Simulation summary

2H-MoS₂ (P6₃/mmc, hexagonal), (W_{Mo}–V_{Mo}) defect complex by HSE (remark: W_Mo–v_Mo(-3) may not be converged; shallow levels aren't counted) -> most negative thermodynamically stable charge state -3 e